DFT results

| Crystal | Space group | Method | Unit-cell parameter a [Å] | c [Å] |
|---|---|---|---|---|
| K2CuNiF6 | I4/mmm | PBEsol | 5.611 | 8.073 |